Computed values

Ir3Au on Ru(0001) at a strain of −1%, a temperature of 300 °C and a pressure of 10000 Pa / VASP (RPBE) / lowest exchange energy with the second layer: 0.08 eV / barrier of OH + H: 0.75 eV / log10 of the cleaning time in seconds: -1.66
+2%-strained Rh/Ir(111) surface at 100 Pa and 100 °C / RPBE / lowest exchange energy with the second layer: 0.14 eV / barrier of O + H: 1.29 eV / barrier of OH + H: 0.91 eV
Pd3Sn on Pd(111) at 285 °C and −2% strain / our DFT code (PBE) / lowest exchange energy with the second layer: 0.08 eV / CO adsorption energy: -1.62 eV / M-CO stretch of atop CO: 432 cm⁻¹ / C-O stretch of atop CO: 2060 cm⁻¹
Os/Co/Rh(111) at 80 °C and 10000 Pa / RPBE / lowest exchange energy with the second layer: -0.08 eV / barrier of O + H: 1.63 eV / barrier of OH + H: 0.87 eV
Pt3Sn/Ru(0001) at 170 °C and 10000 Pa / VASP (RPBE) / lowest exchange energy with the second layer: 1.06 eV / barrier of O + H: 0.68 eV / barrier of OH + H: 0.75 eV / log10 of the cleaning time in seconds: 1.18
Os(0001) surface at a temperature of 25 °C and a pressure of 100 Pa / our DFT code (PBE) / lowest exchange energy with the second layer: 0.00 eV / barrier of O + H: 1.58 eV / barrier of OH + H: 0.79 eV
Rh(111) at +2% strain, 135 °C, 100 Pa / RPBE / lowest exchange energy with the second layer: 0.00 eV / barrier of O + H: 1.25 eV / barrier of OH + H: 0.86 eV
Pd3Ag on Re(0001) at 180 °C and −0.5% strain / our DFT code (PBE) / lowest exchange energy with the second layer: 1.53 eV / CO adsorption energy: -1.28 eV / M-CO stretch of atop CO: 410 cm⁻¹ / C-O stretch of atop CO: 2036 cm⁻¹
Pt3Sn/Re(0001) at +2% strain, 250 °C / RPBE / lowest exchange energy with the second layer: 0.62 eV / CO adsorption energy: -0.809 eV
Os3Pd on Os(0001) at a strain of −2%, a temperature of 75 °C and a pressure of 10000 Pa / our DFT code (PBE) / lowest exchange energy with the second layer: 1.09 eV / barrier of O + H: 1.66 eV / barrier of OH + H: 0.91 eV / log10 of the cleaning time in seconds: 9.83
Pt3Au on Ru(0001) at 120 °C and +1.5% strain / RPBE / lowest exchange energy with the second layer: 1.09 eV
Pt on Os(0001) at 10000 Pa and 160 °C / VASP (RPBE) / lowest exchange energy with the second layer: 0.92 eV / barrier of O + H: 0.98 eV / barrier of OH + H: 0.69 eV / log10 of the cleaning time in seconds: -2.05
Ag3Pd/Ag(111) at 150 °C and 100 Pa / our DFT code (PBE) / lowest exchange energy with the second layer: -0.27 eV / barrier of O + H: 0.77 eV / barrier of OH + H: 0.52 eV / log10 of the cleaning time in seconds: -1.01
+0.5%-strained Pt/Rh(111) surface at 100 Pa and 180 °C / our DFT code (PBE) / lowest exchange energy with the second layer: 0.29 eV / barrier of O + H: 0.78 eV / barrier of OH + H: 0.20 eV / log10 of the cleaning time in seconds: -3.25
Os3Pt/Os(0001) at 150 °C and 100 Pa / our DFT code (PBE) / lowest exchange energy with the second layer: 1.25 eV / barrier of O + H: 1.62 eV / barrier of OH + H: 0.72 eV / log10 of the cleaning time in seconds: 5.99
Ag3Pd/Pd(111) at 100 °C and 10000 Pa / our DFT code (PBE) / lowest exchange energy with the second layer: 0.13 eV / barrier of O + H: 0.75 eV / barrier of OH + H: 0.75 eV / log10 of the cleaning time in seconds: -2.07
Ni3Pd/Ni(111), 50 °C / VASP (RPBE) / lowest exchange energy with the second layer: 0.60 eV / CO adsorption energy: -1.34 eV / C-O stretch of atop CO: 2037 cm⁻¹ / CO coverage: 0.50 ML
Pt3Sn on Ag(111) at 110 °C and +1.5% strain / our DFT code (PBE) / lowest exchange energy with the second layer: 0.22 eV / M-CO stretch of atop CO: 447 cm⁻¹ / C-O stretch of atop CO: 2047 cm⁻¹
Rh3Pt on Ru(0001) at a strain of −2%, a temperature of 320 °C and a pressure of 10000 Pa / RPBE / lowest exchange energy with the second layer: 0.45 eV / barrier of O + H: 1.05 eV / barrier of OH + H: 0.67 eV
−1%-strained Cu/Ru(0001) surface at 10 Pa and 70 °C / VASP (RPBE) / lowest exchange energy with the second layer: 1.31 eV / barrier of O + H: 1.02 eV / log10 of the cleaning time in seconds: 4.02
Au(111) surface at a temperature of 95 °C and a pressure of 100 Pa / VASP (RPBE) / lowest exchange energy with the second layer: 0.00 eV / barrier of O + H: 0.70 eV / barrier of OH + H: 0.22 eV / log10 of the cleaning time in seconds: 10.1
Ni3Zn on Ni(111) at 150 °C / our DFT code (PBE) / lowest exchange energy with the second layer: 0.30 eV / CO adsorption energy: -1.93 eV / C-O stretch of atop CO: 2034 cm⁻¹ / CO coverage: 0.50 ML
Ir(111) / VASP (RPBE) / lowest exchange energy with the second layer: 0.00 eV / height of OH above the scaling line: 0.03 eV / overpotential of oxygen reduction: 0.998 V / dissolution potential: 1.16 V
Pt(111) with a subsurface Cu monolayer / VASP (RPBE) / lowest exchange energy with the second layer: 0.43 eV / overpotential of oxygen reduction: 0.759 V / overpotential of hydrogen evolution: 0.15 V / dissolution potential: 1.34 V